According to DFT-PBE, ErS (Fm-3m) (-1.2% uniaxial strain along [001]) (remark: not the ground state) has a magnetization M of 1.1 μB/atom.